Calculated properties

## F2PbS2Zr, neutral zirconium-on-lead antisite in a sheet, supercell size: 24 atoms
DFT-PBE results
cell spin magnetic moment: 2 μB
highest spin magnetic moment among all atomic sites: 0.753 μB

## AlGaO3 (R-3), neutral gallium vacancy, supercell size: 40 atoms
DFT-PBEsol results
cell spin magnetic moment: 3 μB
highest spin magnetic moment among all atomic sites: 0.385 μB

## β-trigermanium tetranitride, neutral interstitial fluorine, supercell size: 28 atoms
DFT-PBE results
remark: doubtful
cell spin magnetic moment: 0.183 μB
highest spin magnetic moment among all atomic sites: 0.191 μB

## AlHf2O8V (I-4), neutral oxygen vacancy (next to 1 V), supercell size: 24 atoms
DFT-PBE results
cell spin magnetic moment: 2 μB
highest spin magnetic moment among all atomic sites: 1.237 μB

## rock-salt lead monoselenide, indium-on-lead substitution, sublattice concentration 1/16
DFT-PBEsol results
remark: doubtful
cell spin magnetic moment: 0.490 μB
highest spin magnetic moment among all atomic sites: 0.107 μB

## HfTi3O8 (Immm), Ta substituting for Ti (site 2 of 2), 1 in 9
DFT-PBEsol results
remark: doubtful
cell spin magnetic moment: 0.359 μB
highest spin magnetic moment among all atomic sites: 0.057 μB

## ordered Mg0.25Cd0.75S0.5Se0.5 (P3m1), gold-on-magnesium substitution, sublattice concentration 1/4
vdW-DF-C09 results
remark: doubtful: the moment doesn't fit the electron count, so bands are partly filled on this k-mesh
cell spin magnetic moment: 0.550 μB
highest spin magnetic moment among all atomic sites: 0.145 μB

## Hf2GeSiO8 (I-4m2), N substituting for O (next to 1 Si), 12.5% N
vdW-DF results
cell spin magnetic moment: 1 μB
highest spin magnetic moment among all atomic sites: 0.813 μB

## Al3InSb4 (P-43m), neutral H interstitial, 32-atom cell
DFT-PBEsol results
remark: doubtful
cell spin magnetic moment: 0.025 μB
highest spin magnetic moment among all atomic sites: 0.002 μB

## BiLa2O6Ti (R3), tin-on-titanium substitution, sublattice concentration 1/4
DFT-r2SCAN results
cell spin magnetic moment: 4 μB
highest spin magnetic moment among all atomic sites: 0.110 μB

## ordered In0.5Al0.5N (I-42d), neutral indium vacancy, supercell size: 32 atoms
DFT-r2SCAN results
cell spin magnetic moment: 1 μB
highest spin magnetic moment among all atomic sites: 0.182 μB

## InN8Sc4Y3 (Pm), neutral scandium vacancy (site 3 of 4), supercell size: 32 atoms
DFT-PBEsol results
remark: doubtful: the moment doesn't fit the electron count, so bands are partly filled on this k-mesh
cell spin magnetic moment: 1.52 μB
highest spin magnetic moment among all atomic sites: 0.190 μB

## SnSi3 (P3m1), P substituting for Sn, 1 in 9
DFT-PBE results
remark: doubtful: the moment doesn't fit the electron count, so bands are partly filled on this k-mesh
cell spin magnetic moment: 0.650 μB
highest spin magnetic moment among all atomic sites: 0.009 μB

## ordered Mg0.5Zn0.5O (P3m1), manganese-on-zinc substitution, sublattice concentration 1/9
DFT-PBEsol results
cell spin magnetic moment: 5.001 μB
highest spin magnetic moment among all atomic sites: 4.305 μB

## Li4Mg2SiSn (Cmm2), neutral Si vacancy, 32-atom cell
PBE+D3(BJ) results
remark: doubtful: the moment doesn't fit the electron count, so bands are partly filled on this k-mesh
cell spin magnetic moment: 0.653 μB
highest spin magnetic moment among all atomic sites: 0.089 μB

## Li2O6TeZr (R3), vanadium-on-tellurium substitution, sublattice concentration 1/4
DFT-r2SCAN results
cell spin magnetic moment: 0.999 μB
highest spin magnetic moment among all atomic sites: 0.223 μB

## ordered Hf0.5Ti0.5O2 (Pmn21), chlorine-on-oxygen substitution (site 1 of 4), sublattice concentration 1/16
DFT-PBE results
cell spin magnetic moment: 1 μB
highest spin magnetic moment among all atomic sites: 0.258 μB

## 3R-copper indium oxide, mercury-on-indium substitution, sublattice concentration 1/7
DFT-r2SCAN results
cell spin magnetic moment: 1 μB
highest spin magnetic moment among all atomic sites: 0.126 μB

## chromic anhydride (CrO3) (Ama2), neutral chromium vacancy, supercell size: 32 atoms
r2SCAN+rVV10 results
cell spin magnetic moment: 0.000 μB
highest spin magnetic moment among all atomic sites: 0.548 μB

## WS2 (P63/mmc), Bi substituting for S, 1 in 16
PBE0 results
remark: doubtful
cell spin magnetic moment: 0.500 μB
highest spin magnetic moment among all atomic sites: 0.057 μB

## O2PbSTi (P4mm), neutral sulfur vacancy, supercell size: 30 atoms
DFT-PBE results
remark: doubtful
cell spin magnetic moment: 0.222 μB
highest spin magnetic moment among all atomic sites: 0.385 μB

## ordered Al1.5Ga0.5O3 (Cm), lead-on-aluminum substitution (site 1 of 3), sublattice concentration 1/9
DFT-r2SCAN results
cell spin magnetic moment: 1 μB
highest spin magnetic moment among all atomic sites: 0.155 μB

## Mg3ZnO4 (Pm-3m), Ag substituting for Zn, 1 in 4
PBEsol+D3(BJ)+U results
remark: doubtful: the moment doesn't fit the electron count, so bands are partly filled on this k-mesh
cell spin magnetic moment: 0.645 μB
highest spin magnetic moment among all atomic sites: 0.221 μB

## ordered Ga0.5Al0.5As (P3m1), neutral arsenic vacancy (site 2 of 6), supercell size: 36 atoms
DFT-PBE results
remark: doubtful
cell spin magnetic moment: 0.250 μB
highest spin magnetic moment among all atomic sites: 0.019 μB

## perovskite KNiF3 (Pm-3m), Au substituting for Ni, 1 in 6
LDA+U results
cell spin magnetic moment: 1 μB
highest spin magnetic moment among all atomic sites: 1.726 μB

## ordered Hf0.5Zr0.5O2 (I41/a), tantalum-on-hafnium substitution, sublattice concentration 1/4
DFT-PBEsol results
remark: doubtful: the moment doesn't fit the electron count, so bands are partly filled on this k-mesh
cell spin magnetic moment: 0.888 μB
highest spin magnetic moment among all atomic sites: 0.572 μB

## Al2InN3 (P3m1), selenium-on-nitrogen substitution (site 4 of 6), sublattice concentration 1/18
DFT (LDA) results
remark: doubtful
cell spin magnetic moment: 0.000 μB
highest spin magnetic moment among all atomic sites: 0.000 μB

## zinc-blende gallium(III) antimonide (F-43m), neutral antimony-on-gallium antisite, supercell size: 32 atoms
PBEsol+D3(BJ) results
remark: doubtful
cell spin magnetic moment: 0.476 μB
highest spin magnetic moment among all atomic sites: 0.077 μB

## GeN4Si2 (Cc), antimony-on-silicon substitution (site 2 of 2), sublattice concentration 1/8
DFT-HSE06 results
remark: doubtful
cell spin magnetic moment: 0.996 μB

## calcium dichloride (CaCl2) (Fm-3m), neutral chlorine vacancy, supercell size: 24 atoms
LAK results
cell spin magnetic moment: 1 μB
highest spin magnetic moment among all atomic sites: 0.035 μB

## ordered LiTa0.5Nb0.5O3 (R3), tungsten-on-tantalum substitution, sublattice concentration 1/4
r2SCAN+rVV10 results
remark: doubtful
cell spin magnetic moment: 0.333 μB
highest spin magnetic moment among all atomic sites: 0.190 μB

## spinel MgGa2O4 (Fd-3m), neutral Ga vacancy, 28-atom cell
DFT-PBE results
cell spin magnetic moment: 2.999 μB
highest spin magnetic moment among all atomic sites: 0.379 μB